Calculated properties

LDA predicts that Si<sub>8</sub>Ge<sub>3</sub>C<sub>3</sub>Sn<sub>2</sub> (P3m1) (remark: doubtful: it includes the strain energy of another functional's geometry) has an alloy formation enthalpy from the P3m1 parent compounds Si<sub>4</sub>Ge<sub>3</sub>Sn and Si<sub>4</sub>C<sub>3</sub>Sn of 160.3 meV atom⁻¹.
GGA-PBE predicts that the (100) facet of monoclinic Y<sub>2</sub>O<sub>3</sub> (C2/m) (11.3 Å slab) has an ionisation energy of 4.93 eV.